{"formula": "palladium phosphide Pd2P", "sg": "Cmc2_1", "case": "Te_P center (9-fold site), doped with 12.5% tellurium", "xc": "vdW-DF", "DOS within ~0.4 eV of EF [states/eV per atom]": 0.342}
{"formula": "strontium chromium niobium oxide Sr2CrNbO6", "sg": "C2/m", "case": "neutral O_i center, cell size N_atoms = 30", "xc": "DFT-r2SCAN", "remark": "not the ground state", "maximum host-atom displacement Δr_max [angstrom]": 0.639}